Simulation summary

Within GGA-PBE, Al3As2Sb (Pm, No. 6) is found to have an incompressibility of 60 GPa.